Within HSE06, a (110) slab of MgSbSe$_{2}$Br (C2/m) (11.3 Å thick film) is found to have a calculated smallest direct gap of 2.428 eV.